{"compound": "amorphous InGaZnO4 quenched at 270 K/ps", "system": "O atom (bonded to 4 Zn; 3.45 Å from the defect) at an O vacancy holding two H (charge +2; as one H on metal and a hydroxyl; the missing O was bonded to 1 In, 1 Ga and 2 Zn; nearest metals Ga at 1.8 Å, Zn at 2.1 Å, In at 2.3 Å, Zn at 2.5 Å and Zn at 3.3 Å)", "method": "HSE06 on r²SCAN geometries", "remark": "such values missed their lab check; a learned potential made the glass", "quadrupole coupling C_Q of ¹⁷O [MHz]": 4.23}
{"compound": "cluster of 3 rhodium atoms on the (101) face of α-cristobalite SiO2 bearing 4.9 silicon-bound CH3 groups per square nanometer", "system": "not reacted with the substrate", "method": "DFT (PBEsol)", "remark": "the same calculation in r2SCAN+rVV10 missed its lab check; rests on an intact structure that is metastable against reacting with the surface", "energy of the heaped or upright form less the flat-lying form [eV]": -0.39}
{"compound": "clean TiN(100) surface", "system": "inhibitor layer of N,N-dimethylaniline (bound by PhNMe2 → C8H10N* + ½ H2), 1.78 nm² surface unit cell", "method": "rev-vdW-DF2//r²SCAN+rVV10", "remark": "r2SCAN+rVV10 missed its lab check on layers' densities and losses; its electronic state is in doubt", "reaction energy per added molecule (from 0 to 0.6 per nm²) [eV]": -0.33, "reaction energy per added molecule (from 0.6 to 1.1 per nm²) [eV]": -0.55, "reaction energy per added molecule (from 1.1 to 1.7 per nm²) [eV]": -0.61, "reaction energy per added molecule (from 1.7 to 2.2 per nm²) [eV]": -0.78, "reaction energy per added molecule (from 2.2 to 2.8 per nm²) [eV]": 1.50}
{"compound": "amorphous In-Ga mixed oxide with a molar In-to-Ga ratio of 3:1", "system": "In atom (bonded to 5 O at 2.02 to 2.22 Å), quenched, defect-free, sample ID 2", "method": "HSE06 on r²SCAN geometries", "remark": "such values missed their lab check, which had only other elements; a learned potential made the glass; the sign means little, as η is near 1", "quadrupole coupling C_Q of ¹¹⁵In [MHz]": -299}
{"compound": "RhCl on the (111) surface of rhodium precovered with 6.0 nitrogen atoms per nm²", "system": "1.01 nm² surface supercell", "method": "optB88-vdW//rev-vdW-DF2", "remark": "the same calculation in rev-vdW-DF2 missed its lab check on clean surfaces; the layer has a lower arrangement that the search missed", "formation energy (against Rh(s), HCl(g) and H2(g)) [eV]": 0.04, "change in adsorption energy from the clean surface (positive if weaker) [eV]": -0.08}
{"compound": "a 3-atom Co cluster on monolayer 1T-HfS2", "system": "lowest flat-lying form", "method": "r²SCAN+rVV10", "shortest Co-Co distance within the cluster [Å]": 2.44, "shortest distance to a surface S atom [Å]": 2.12, "net Bader charge on the cluster [e]": 0.80, "net Hirshfeld spin moment on the cluster [μB]": 3.5, "adhesion energy against the free cluster frozen in this shape (positive if bound) [eV]": 6.69}
{"compound": "reaction Ru(acac)2(CO)2* + H* → Ru(acac)(CO)2* + Hacac* on Ru(0001)", "system": "Hacac: acetylacetone (enol), acac: acetylacetonate", "method": "RPBE//rev-vdW-DF2", "remark": "this method puts whole depositions too far uphill", "reaction energy (each species adsorbed separately) [eV]": -0.40}
{"compound": "monoclinic P21/c ZrO2 co-doped with Si (6.25%) and Ce (6.25%) on the cation sublattice", "system": "no applied stress, one SQS realization with cell contents Zr28Si2Ce2O64", "method": "r²SCAN+rVV10", "remark": "the monoclinic phase is strongly distorted", "mean Born effective charge of Si [e]": 3.91, "mean Born effective charge of Zr [e]": 5.28, "mean Born effective charge of Ce [e]": 5.51, "mean Born effective charge of O [e]": -2.60}
{"compound": "oxygen vacancy near the a-SiO2/β-Ga2O3(-201) interface", "system": "1.0 Å into the β-Ga2O3 from interface 1, total charge +1, reaction: H in the O vacancy → the vacancy + H on a nearby anion", "method": "HSE06 + transition-state theory with a kT/h prefactor", "remark": "one path at one site in one model; not checked against measurements", "log10 of the zero-point-corrected forward rate per second (at 125 °C)": -11.3, "log10 of the zero-point-corrected forward rate per second (at 400 °C)": -1.2, "log10 of the zero-point-corrected reverse rate per second (at 125 °C)": 9.3, "log10 of the zero-point-corrected reverse rate per second (at 400 °C)": 11.0}
{"compound": "Hf_ad on Al-terminated D0_22-Al3Hf(101)", "system": "most stable termination, unreconstructed", "method": "r2SCAN meta-GGA", "remark": "this method missed its lab check on pure metals' adatoms; its lowest form is Hf on Al's site plus Al adatom; a lower path may exist; may include the magnetism of the slab's underside; uses lower magnetic states in which it wasn't relaxed", "migration barrier (across [010]) [eV]": 1.38, "activation energy of diffusion, formation plus migration (across [010], stoichiometric crystal at 300 °C) [eV]": 2.84, "saddle-point energy relative to the unreconstructed defect (across [010]) [eV]": 0.89}
{"compound": "ionization equilibrium [Y(HO2)2(H2O)5]⁺ ⇌ H⁺ + [Y(HO2)2(OH)(H2O)3] + H2O in aqueous media", "system": "ligand, in any protonation state: peroxide", "method": "r²SCAN-D4/SMD//B3LYP-D4 with no outer waters and a literature proton hydration energy", "remark": "the same calculation in ωB97M-V/SMD missed its lab check; the method's mean absolute error on like measurements is 4.0 log units", "pKa at 25 °C": 10.6}
{"compound": "tetragonal (P42/nmc) HfO2 doped with 9.38 at.% Ce (cation basis)", "system": "no applied stress, one SQS realization with cell contents Hf29Ce3O64", "method": "r2SCAN meta-GGA", "remark": "the same calculation in r2SCAN+rVV10 missed its lab check", "energy relative to the polar Pca21 phase [meV per formula unit]": 59.7}
{"compound": "dissociation of adsorbed HCN into adsorbed CH and N on Si/Ti-terminated C54 TiSi2(131) (a < b < c setting)", "method": "rev-vdW-DF2", "remark": "this method missed its lab check; the surface itself rearranges", "activation barrier from the adsorbed reactant [eV]": 0.65}
{"compound": "clean NiAl(110) surface", "system": "Ni atom (in C3NiO3; bonded to 3 C, and to 2 Ni and Al of the surface) of reacted Ni(CO)4 (split into C3NiO3 (on Al and Ni) and CO (on Ni)), at a coverage of 1.08/nm²", "method": "PBEsol ΔSCF on r²SCAN+rVV10 geometries", "remark": "its lab check passed, but had no case like this; other products may be lower; less sure for a transition metal in a compound", "core-level Ni 2p3/2 binding energy (from the Fermi level, calibrated to one measured line) [eV]": 853.76, "core-level Ni 2p3/2 binding-energy shift (relative to the substrate's own line) [eV]": 0.88}
{"compound": "native oxide of molybdenum, modeled as amorphous MoO3 with 4.1 OH per nm²", "system": "3-hexyne adsorbed, 1.46 nm² surface unit cell", "method": "r²SCAN+rVV10", "remark": "one patch of a glass that a learned potential made", "shortest distance from the molecule's C to the surface's H [Å]": 2.02, "net Bader charge of the adsorbed molecule [e]": 0.10}
{"compound": "clean Si0.5Ge0.5(001)-2×1, strained to the lattice of Si (−2.0%)", "system": "reaction PH3(g) → PH2* + H* (dissociative adsorption) at the two atoms of one dimer (bare Ge and bare Ge), 2.36 nm² cell", "method": "HSE06-D3(BJ)//r²SCAN+rVV10", "remark": "not checked against measurements; one random arrangement of the alloy; the adsorbed state is at another site", "adsorption energy before reaction (negative if bound) [eV]": -1.47}
{"compound": "amorphous WO3 surface bearing 4.1 OH groups per square nanometer, a model of the native oxide on W metal", "system": "full inhibitor layer of trimethoxy(propyl)silane (bound by Si(nPr)(OMe)3 + H* → SiC5H13O2* + CH4O), grafting density 2.0 molecules/nm², 1.46 nm² simulation cell", "method": "r²SCAN+rVV10", "remark": "one patch of a glass that a learned potential made", "highest occupied level of the slab (relative to vacuum) [eV]": -6.50, "lowest unoccupied level of the slab (relative to vacuum) [eV]": -4.44}
{"compound": "Al3N4Y", "space_group": "Cm", "system": "Cu dopant on an Y site, ordered alloy, under the most favorable growth conditions for the defect, Δμ_Cu = 0 eV and Δμ_Y = -2.89 eV relative to the elemental phases", "method": "r²SCAN with HSE06 band edges", "remark": "the host itself is unstable; the chemical potentials are unsure; not checked against measurements", "formation energy with Fermi level in mid gap [eV]": 1.41}
{"compound": "otherwise H-passivated Si(001)-(2×1) surface", "system": "band of the Ge-C stretch of CH3 bonded to Ge (one mode per cell) at the reacting site after the step SiH3CH3(g) → SiH3* + CH3* (at neighbouring atoms of two dimers in one row (bare Ge and bare Ge)), 2.4 nm² supercell", "method": "DFT (PBEsol)", "remark": "the product may have lower forms", "mean length of the stretching bonds [Å]": 1.966}
{"compound": "amorphous Ta2O5 with 4.7 OH per 100 Å² of surface", "system": "reaction O-H* + Ru(EtCp)2 → O-Ru(EtCp)* + EtCpH (Ru(EtCp)2 = bis(ethylcyclopentadienyl)ruthenium) at a full inhibitor layer of trimethoxy(propyl)silane (bound by Si(nPr)(OMe)3 + H* → SiC5H13O2* + CH4O; 1.6 per nm²), 1.27 nm² surface unit cell", "method": "rev-vdW-DF2//r²SCAN+rVV10", "remark": "not checked against measurements; one patch of a glass that a learned potential made; the slab has a lower form", "reaction energy (from the separated reactants to the adsorbed products) [eV]": 0.93}
{"compound": "short-circuited Rh(110)/Hf0.5Zr0.5O2(001)/Rh(110) capacitor with a polar Pca2_1 film", "system": "8 cation planes thick, ordered alloy, fcc Rh strained to fit the film, abrupt single-domain model, polarization counted from cubic fluorite, polarized from bottom to top, with one O moved from the film's outermost layer into the electrode at the bottom interface, one per 79 Å², neutral cell", "method": "PBEsol with a finer k-mesh on r²SCAN+rVV10 geometries", "remark": "not checked against measurements; the moved atom left the layer that it was put in; an unfinished lab check has two electrodes in the wrong order", "energy to move that O into the electrode [eV]": 2.16}
{"compound": "product-side complex on the gas-phase abstraction pathway from RhCl3 + H to RhCl2 + HCl", "system": "spin doublet", "method": "PBE0-D3(BJ)//ωB97X-D3(BJ)", "remark": "not checked against measurements; a ground state's spin is unsure", "enthalpy at 298 K relative to the separated reactants [kJ/mol]": -246.4}
{"compound": "bare Pt(111) slab", "system": "HfCl4 adsorbed on a full inhibitor layer of acetylacetone (enol) (bound by Hacac → C5H7O2* + ½ H2; 2.4 per nm²), less one molecule per cell,, 1.67 nm² slab cell, gas phase at 10 Pa", "method": "transition-state theory on optB88-vdW//r²SCAN+rVV10", "remark": "not checked against measurements; with estimated vibrations", "log10 of the equilibrium fractional coverage by the intact molecule, ignoring reactions (250 °C)": 0.0}
{"compound": "perovskite SrTiO3/SrHfO3 (111) superlattice", "system": "alternating 3 and 1 cation planes, zero stress", "method": "DFT-LDA", "remark": "not checked against measurements", "energy relative to 0.75 perovskite SrTiO3 + 0.25 perovskite SrHfO3 [meV per formula unit]": 59.6}
{"compound": "amorphous phase of In-Ga-Zn-O with 3:1:2 cation stoichiometry", "system": "O atom (bonded to 3 In and 1 Zn at 1.93 to 2.15 Å), quenched, defect-free, sample ID 7", "method": "LAK on r²SCAN geometries", "remark": "such values missed their lab check; a learned potential made the glass; the sign means little, as η is near 1", "quadrupole coupling C_Q of ¹⁷O [MHz]": 0.41}
{"compound": "a-Al2O3 functionalized with OH at 7.2 groups/nm²", "method": "PBEsol ΔSCF on r²SCAN+rVV10 geometries", "remark": "one small patch, and a learned potential made the glass; the surface is metastable, as it has a lower form", "core-level O 1s binding energy (interior line, about 5 Å deep, from the vacuum level, calibrated to one measured line) [eV]": 536.04}
{"compound": "gaseous Ta(OH)4", "system": "name: tetrahydroxotantalum", "method": "r²SCAN-D4//ωB97X-D3(BJ)", "remark": "not checked against measurements", "vertical ionization energy [eV]": 6.80, "adiabatic ionization energy [eV]": 5.20, "adiabatic electron affinity [eV]": 0.51, "anion vertical detachment energy [eV]": 1.13}
{"compound": "gas-phase dissociative ionization e⁻ + RhMe(CO)2 → Rh(CO)2⁺ + CH3 + 2 e⁻", "method": "PBE0-D3(BJ)//ωB97X-D3(BJ)", "remark": "not checked against measurements; a ground state's spin is unsure", "thermochemical threshold energy at 0 K [eV]": 10.07}
{"compound": "gaseous ZrF4(PH3)⁺", "system": "doublet, in loosely held pieces, cation of: tetrafluoro(phosphine)zirconium", "method": "ωB97X-D3(BJ)", "shortest Zr-F distance [Å]": 1.876, "Zr-P distance [Å]": 4.290}
{"compound": "otherwise H-covered Ge(001)-2×1", "system": "reaction SiH2Cl* + H* → SiH2* + HCl(g) (elimination from an adsorbed fragment; the group's Cl leaves with the other site's H) at neighbouring atoms of two dimers in one row (Ge-SiH2Cl and Ge-H), 2.56 nm² cell", "method": "RPBE//r²SCAN+rVV10", "remark": "not checked against measurements; the path's product lies well above the lowest", "reaction energy (to the separated products) [eV]": 2.48, "reaction energy (to the adsorbed products, before desorption) [eV]": 2.49, "desorption energy of the gaseous product [eV]": -0.01}
{"compound": "vacuum-separated ZrO2 (100) slab containing 2 cation planes and constructed from the non-centrosymmetric orthorhombic structure (space group Pca2_1)", "system": "polar axis along c, clean surfaces", "method": "PBEsol on r²SCAN+rVV10 geometries", "remark": "not checked against measurements", "energy of the crystal that it was cut from relative to the bulk monoclinic (P21/c) phase [meV per cation]": 52.3}
{"compound": "disilicon dinitride oxide (Si2N2O)", "space_group": "Cmc2_1", "system": "complex of a C dopant on a N site and a missing N atom, charge -1, spin 1/2, about C1 symmetry, nucleus: N with 3 Si at 1.69 to 1.74 Å, 1.72 Å from the atom with the most spin", "method": "r²SCAN on HSE06 geometries", "quadrupole coupling eQVzz/h of ¹⁴N [MHz]": -1.81, "net spin on the atom (in its Voronoi cell) [electrons]": 0.033}